* reaction IrO(cod)* → Ir(cod)* + O* on Ir(211), cod: 1,5-cyclooctadiene: rev-vdW-DF2 breaking Ir-O bond distance at the TS 2.77 Å, magnitude of the imaginary frequency at the transition state in the rigid-slab approximation 120 cm-1, net Bader charge of the adsorbate at the transition state -0.38 e, E_ZPE(TS) − E_ZPE(IS) 0.01 eV